Calculated properties

tetragonal (P42/nmc) HfO2 with Sc on 6.25% of the cation sites and compensating vacancies on 1.56% of the O sites, clamped to the polar phase's (111) plane at +3% biaxial strain, in its own lowest orientation, one quasi-random Hf30Sc2O63 cell
functional: r2SCAN+rVV10
remark: the tetragonal cell is distorted, and is tetragonal only on average
effective coordination number of Sc: 5.6
mean bond length of Sc: 2.122 Å
effective coordination number of Hf: 6.5
mean bond length of Hf: 2.130 Å
effective coordination number of O: 3.3
mean bond length of O: 2.131 Å

single-layer MoS2 after substitution of 11.5 S/nm² by Cl, reaction S(surface) + HCl(g) + 1/2 H2(g) → Cl(surface) + H2S(g), 1.40 nm² supercell
functional: HSE06//r2SCAN+rVV10
remark: not checked against measurements
mean reaction energy (from zero up to this coverage): 1.08 eV
mean reaction energy (from 8.6 per nm² up to this coverage): 0.58 eV

gas-phase metathesis Si(CH3)3(N(CH3)2) + BH3 → SiH(CH3)2(N(CH3)2) + BH2CH3
functional: ωB97X-D3(BJ)
Si-H distance (new bond in the first product): 1.49 Å
Si-H Mayer bond order (new bond in the first product): 0.94
Hirshfeld charge on the Si in the first product: 0.39 e
B-C distance (new bond in the second product): 1.56 Å
B-C Mayer bond order (new bond in the second product): 1.16
Hirshfeld charge on the B in the second product: 0.18 e

amorphous gallium-zinc oxide (5:1 Ga:Zn), O atom (bonded to 3 Ga; to 4 Ga without the defect; 2.34 Å from the defect) at an O vacancy holding one H (charge +1; as H on metal; the missing O was bonded to 2 Ga and 2 Zn; nearest metals Ga at 1.9 Å, Zn at 2.0 Å, Zn at 2.3 Å, Ga at 2.4 Å and Ga at 3.2 Å)
functional: HSE06 on r2SCAN geometries
remark: such values missed their lab check; a learned potential made the glass
quadrupole coupling C_Q of ¹⁷O: 5.75 MHz

amorphous InGaZnO4, H atom (of a hydroxyl; nearest O at 0.969 and 2.18 Å; its O has Ga at 1.95 Å (which has 4 O), In at 2.24 Å (6 O), In at 2.57 Å (5 O)) at interstitial H (charge +1; as a hydroxyl; nearest metals Ga at 2.5 Å, In at 2.6 Å, In at 2.8 Å, Zn at 2.8 Å and Ga at 2.8 Å)
functional: LAK on r2SCAN geometries
remark: such values missed their lab check, which had only other elements; a learned potential made the glass
quadrupole coupling C_Q of ²H: 0.289 MHz
field-gradient asymmetry η: 0.03

second transition state in the aqueous cleavage of the Si-Si bond of SiH2(SiH3)-SiH3 (a cluster model of silicon) by water (helped by ethylenediamine), 3 further explicit waters, etchant at 1 mol/L, associative path; at this point: Si-Si breaks
functional: B3LYP-D4/C-PCM
Si-Si distance (bond to the leaving group): 2.859 Å
magnitude of the imaginary frequency: 56 cm-1

gaseous In(NCO), name: (isocyanato)indium
functional: binary-encounter-Bethe (BEB) theory on Hartree-Fock orbitals with an ωB97M-V threshold
remark: not checked against measurements
total electron-impact ionization cross section at 10 eV: 0.0565 Å²
total electron-impact ionization cross section at 12 eV: 0.513 Å²
total electron-impact ionization cross section at 15 eV: 1.45 Å²
total electron-impact ionization cross section at 20 eV: 2.95 Å²
total electron-impact ionization cross section at 30 eV: 5.23 Å²
total electron-impact ionization cross section at 50 eV: 7.45 Å²

RuAl (ruthenium monoaluminide) in Pm-3m, tensile loading in the [110] direction, uniaxial stress state
functional: r²SCAN
remark: run without spin, though a magnetic state lies lower at the highest stress; past the first instability in r2SCAN
lowest phonon frequency (over a small supercell's wavevectors without the translations, negative if imaginary, at 17.5% tensile strain): -1.48 THz
lowest phonon frequency (over a small supercell's wavevectors without the translations, negative if imaginary, at 20% tensile strain): -2.68 THz
lowest phonon frequency (over a small supercell's wavevectors without the translations, negative if imaginary, at 22.5% tensile strain): -3.45 THz

random wurtzite Al0.917Y0.083N alloy
functional: r²SCAN
lattice constant a: 3.170 Å
lattice constant c: 5.029 Å
mean Al-N bond length: 1.904 Å
mean N-Y bond length: 2.188 Å

non-crystalline AlN, one Ar atom, lowest-energy interstitial site of one cell, centre 1.99 Å from the nearest pristine host atom, shortest contact with the host Ar···N 2.60 Å
functional: rev-vdW-DF2 on r2SCAN+rVV10 geometries
remark: not checked against measurements; a learned potential made the glass; bonds of the glass change
solution energy (from the free gas, negative if bound): 2.16 eV

hydrogenated a-SiCN containing 39 atom % H (Si36N22C28H54 supercell), reaction Si-C + H2S → Si-SH + H-C of one molecule with one Si-C bond, at one 1.89 Å bond picked for a low transition state and for a low product, with the attacked Si bonded to 1 H, 1 N and 2 C, and the leaving C to 1 H and 3 Si at angles of 90°, 110° and 146° to the bond, with the molecule beside it, before it reacts
functional: r2SCAN+rVV10
remark: the glass is a bond-switching model
Bader charge of the attacked Si: 2.83 e
Bader charge of the leaving C: -2.10 e
Bader charge of the molecule's S: 0.06 e
Bader charge of the transferred H: -0.02 e

reaction Ru(PhEt)(chd)* + O* → Ru(chd)* + cyclo[C(CH2CH3)(O)CHCHCHCHCH]* on Ru(0001), PhEt: ethylbenzene, chd: 1,3-cyclohexadiene
functional: rev-vdW-DF2
remark: this method missed its lab check; the path may rise further; only an estimate, as no saddle converged
activation barrier from the separately adsorbed reactants: 2.22 eV

surface decomposition of SiHCl* to SiCl* + H* on the Si termination of tetragonal-phase MoSi2(112)
functional: harmonic transition-state theory on optB88-vdW//rev-vdW-DF2
remark: the same calculation in rev-vdW-DF2 missed its lab check on barriers; the barrier may be too low, as DFT didn't follow the whole path
log10 of the forward rate constant in s⁻¹ (200 °C): 6.3
log10 of the forward rate constant in s⁻¹ (300 °C): 7.5
log10 of the forward rate constant in s⁻¹ (400 °C): 8.3

slab model of the tetragonal HfO2 (110) surface (P42/nmc, free-standing, 6 cation layers), reference cell for hkl: 3.6 × 3.6 × 5.2 Å, adsorbate loading per face: 1 HCl per 26 Å²
functional: PBEsol on r2SCAN+rVV10 geometries
remark: not checked against measurements
energy of the crystal that it was cut from relative to the bulk monoclinic (P21/c) phase: 134.8 meV per cation

α-cristobalite SiO2(101) with 4.9 single silanols per nm², surface O atom (bonded to Si, and to Mg of the adsorbate; accepting an H bond from N; level with the adsorbate-free surface's top heavy atom; one of 2 alike) beside reacted bis(N,N'-diisopropylacetamidinato)magnesium (turned into C16H36MgN4 (with H2 from the slab, on O)), coverage 0.61 per nm²
functional: r2SCAN ΔSCF on r2SCAN+rVV10 geometries
remark: its lab check passed, but had no case like this; other products may be lower
core-level O 1s binding energy (from the vacuum level of the adsorbate-free surface, calibrated to one measured line): 536.08 eV
core-level O 1s binding-energy shift (relative to the substrate's own line): -1.89 eV
initial-state part of the O 1s shift (relative to the substrate's own line): -1.44 eV
final-state (screening) part of the O 1s shift (relative to the substrate's own line): -0.45 eV

the reaction cyclo[CH(SiCl3)CHCHCHCH]* → (Cp)* + SiCl3* on Si-terminated TiSi(210) (axes b < c < a)
functional: r2SCAN+rVV10//rev-vdW-DF2
remark: the same calculation in rev-vdW-DF2 missed its lab check
activation barrier from the adsorbed reactant: 0.92 eV
energy of the transition state relative to the gas-phase reactant: -0.11 eV

elementary step CHCHC(C)O* + * → CCHC(C)O* + H* on Mo(321)
functional: harmonic transition-state theory on optB88-vdW//rev-vdW-DF2
remark: the same calculation in rev-vdW-DF2 missed its lab check on barriers
log10 of the forward rate constant in s⁻¹ (200 °C): 8.4
log10 of the forward rate constant in s⁻¹ (300 °C): 9.3
log10 of the forward rate constant in s⁻¹ (400 °C): 9.9
log10 of the backward rate constant in s⁻¹ (300 °C, per site at unit coverages): 5.4

gas-phase dissociation AgCl(CNMe)⁻ → AgCl + CNMe⁻ (as loosely held pieces), CNMe: methyl isocyanide
functional: ωB97M-V//ωB97X-D3(BJ)
remark: not checked against measurements
dissociation energy at 0 K: 2.34 eV

wurtzite gallium(III) nitride, lead-on-gallium substitution (Pb_{Ga}), total magnetic moment 1 μB for q = 0 and 0 μB for q = -1
functional: DD-r2SCAN
remark: such values missed their lab check
relaxation energy (charge 0, from the geometry of charge -1): 0.69 eV
Huang Rhys factor (charge 0, from the geometry of charge -1): 14
effective phonon energy (charge 0, along the 0/-1 configuration coordinate): 43 meV
relaxation energy (charge -1, from the geometry of charge 0): 0.59 eV
Huang Rhys factor (charge -1, from the geometry of charge 0): 13
effective phonon energy (charge -1, along the 0/-1 configuration coordinate): 37 meV

Ta (tantalum metal) in Im-3m, unsupported 0.66-nm-thick nanosheet with (100) faces, made, 4 ML thick
functional: r²SCAN
relaxed interlayer spacing (layers 1 and 2 from the top): 1.500 Å
relaxed interlayer spacing (layers 2 and 3 from the top): 1.662 Å
relaxed interlayer spacing (layers 3 and 4 from the top): 1.500 Å

aqueous cleavage of the Si-O bond of Si(OH)2-O in the ring Si(OH)2O(SiH2O) (a cluster model of strained SiO2) by F⁻, 3 added explicit waters, c(etchant) = 1 mol/L, along the associative path
functional: LC-ωPBE-D3(BJ)/SMD//B3LYP-D4
remark: this method missed its lab check; the change with temperature is unreliable
log10 of the Eyring rate per bond in s⁻¹ (80 °C, 1 mol/L of etchant): 6.6

clean TiN(100), reaction [C6H6N]* + Ru(PhEt)(Et-chd) → [C6H6N]Ru(PhEt)* + Et-chd (Ru(PhEt)(Et-chd) = (1-ethyl-1,4-cyclohexadiene)(ethylbenzene)ruthenium) at a full inhibitor layer of aniline (bound by aniline → C6H6N* + ½ H2; 4.5 per nm²), less one molecule per cell,, surface cell area 1.78 nm²
functional: optB88-vdW//r2SCAN+rVV10
remark: not checked against measurements
reaction energy (from the separated reactants to the adsorbed products): 0.32 eV
reaction energy (from the separated reactants to the separated products): 1.10 eV

LuCoC2 in Amm2, r2SCAN structure, axes a < b < c
functional: r²SCAN
ballistic conductance per area (across the (001) plane): 0.278 ×10¹⁵ S/m²
ballistic conductance per area (across the (100) plane): 0.463 ×10¹⁵ S/m²
ballistic conductance per area (across the (010) plane): 0.254 ×10¹⁵ S/m²
ballistic conductance per area (across the (110) plane): 0.409 ×10¹⁵ S/m²
ballistic conductance per area (across the (101) plane): 0.432 ×10¹⁵ S/m²
ballistic conductance per area (across the (011) plane): 0.299 ×10¹⁵ S/m²

an adlayer of CO on Si/Ti-terminated C54-TiSi2(131) (axes a < b < c), 1.11 nm² cell
functional: optB88-vdW//rev-vdW-DF2
remark: not checked against measurements
mean adsorption energy per adsorbate (negative if bound) (12.7 per nm²): -0.97 eV